First-principles data

## amorphous In-Zn-O with In:Zn = 1:2, Zn atom (bonded to 4 O at 1.95 to 2.06 Å), pristine, quenched model 2
r²SCAN results
remark: such values missed their lab check; a learned potential made the glass
⁶⁷Zn quadrupole coupling C_Q (eQV_zz/h): 18.9 MHz
quadrupole asymmetry parameter η: 0.68